Simulation summary

Calculations on YSc₆InN₈ in C2/m (uniaxial strain ε = +2.4% along [001]) with SevenNet-0 (machine-learned potential) yield a volume per atom of 12.2 Å³/atom.